Calculated properties

When the reaction Al-O + HCl → Al-Cl + H-O of one molecule with one Al-O bond in Al<sub>2</sub>SiO<sub>5</sub> glass (breaking one 1.92 Å bond, chosen for its low saddle-point energy, between an attacked Al with 5 O ligands and a leaving O linking 3 Al at 124° and 127° to the bond) is calculated with PBE0-D3(BJ) on r2SCAN+rVV10 geometries (remark: a learned potential made the glass), the theoretical band gap E<sub>g</sub> at Γ of the pristine host (no molecule present) is 6.62 eV, the theoretical Γ-point band gap of the supercell in the pre-reaction complex is 6.66 eV, the theoretical band gap E<sub>g</sub> at Γ for the transition structure is 6.75 eV and the theoretical E<sub>g</sub> (supercell, Γ, product state) is 6.65 eV.

We ran rev-vdW-DF2 on tmeda adsorbed on Al-terminated Ni2Al3(10-11) (tmeda: tetramethylethylenediamine) (remark: this method missed its lab check on binding energies) and found that its ΔG<sub>ads</sub> (harmonic approximation, 200 °C, 10 Pa) is -0.11 eV, its ΔG<sub>ads</sub> (harmonic approximation, 300 °C, 10 Pa) is 0.20 eV and its ΔG<sub>ads</sub> (harmonic approximation, 400 °C, 10 Pa) is 0.50 eV.

We ran r²SCAN on polar Pca2₁ ZrO<sub>2</sub> with cation-site fractions of 6.25% Zn and 6.25% W (stress-free, Zr<sub>28</sub>Zn<sub>2</sub>W<sub>2</sub>O<sub>64</sub> SQS supercell, one configuration) (remark: not checked against measurements) and found that its B<sub>H</sub> is 167 GPa and its Hill-averaged shear modulus is 91 GPa.

We ran r2SCAN with a full core hole on an O atom (neighbours Zn at 1.92 Å (which has 4 O), Zn at 1.95 Å (4 O), Zn at 1.96 Å (4 O), Zn at 2.01 Å (4 O)) in a-InZnO (In:Zn = 1:2) (pristine, quenched model 2, 1 eV broadening, energies calibrated against the measured ZnO peak) (remark: such values missed their lab check; a learned potential made the glass) and found that its O K-edge XANES onset energy at σ = 0.25 Mb is 532.22 eV, its spectral centroid E<sub>c</sub> of the oxygen K-edge absorption in the range 528 to 548 eV is 538.76 eV, its X-ray absorption peak energy E<sub>p</sub> (O K edge, 1st of 4 peaks) is 534.6 eV, its energy of the 2nd of 4 maxima in the oxygen K-edge X-ray absorption spectrum is 537.5 eV, its O K-edge XAS peak energy E<sub>peak</sub> (3rd of 4) is 542.2 eV and its 4th peak energy in O K-XANES (of 4 peaks) is 546.5 eV.

When an In atom (bonded to 5 O at 2.10 to 2.25 Å) in a-InGaZnO<sub>4</sub> (cooling rate 3 K/ps) (no defects, quench #6) is calculated with r²SCAN (remark: such values missed their lab check, which had only other elements; a learned potential made the glass), the C_Q (e²qQ/h) of ¹¹⁵In is -229 MHz and the quadrupolar asymmetry is 0.77.

We ran PBEsol ΔSCF on r2SCAN geometries on a Hf–Li defect pair (Hf<sub>Si</sub>–Li<sub>i</sub>) in α-quartz SiO<sub>2</sub> (P3<sub>2</sub>21) (charge +1, atom: Li with 4 O at 1.98 to 1.99 Å and 1 Si at 2.59 Å, part of the defect) (remark: such values missed their lab check, which had only other elements) and found that its Li 1s core-level shift with respect to the lithium interstitial in the +1 charge state is -0.18 eV.

We ran HSE on Si on Ga's site with added H near the interface of Al2O3 on Al0.25Ga0.75N(0001) (3.4 Å into the Al0.25Ga0.75N from interface 1, the Ga face, (0001), of Al0.25Ga0.75N against Al2O3) (remark: one site in one model; the passivant doesn't stay bonded at the defect; not checked against measurements) and found that its E<sub>b</sub>(H) at constant q = +1 (vs. free H atom, E<sub>b</sub> > 0 means bound) is -0.01 eV, its binding energy (BE) relative to gas-phase atomic H (E<sub>F</sub> − E<sub>VBM</sub> = 0 in Al<sub>0.25</sub>Ga<sub>0.75</sub>N, positive means bound) is 3.00 eV and its energy released on binding a free H atom with the Fermi level in the middle of the Al<sub>0.25</sub>Ga<sub>0.75</sub>N band gap is 1.15 eV.

When the reaction MoO2Br2* → MoOBr2* + O* on Si-terminated Mo3Si(110) precovered with 7.4 Br per nm² (1.35 nm² cell) is calculated with harmonic transition-state theory on RPBE//rev-vdW-DF2 (remark: the layer rearranges into a higher form than its reference, and a lower one may exist; no saddle, and the path may rise further; may be too fast, as any rise to the separated fragments isn't counted; the reactant is unbound in this method, so this means little), the log₁₀ of the forward rate constant k<sub>f</sub> (s⁻¹) at 200 °C is -19.7, the log₁₀ of the forward rate constant k<sub>f</sub> (s⁻¹) at 300 °C is -14.5 and the log₁₀ of the forward rate constant k<sub>f</sub> (s⁻¹) at 400 °C is -10.8.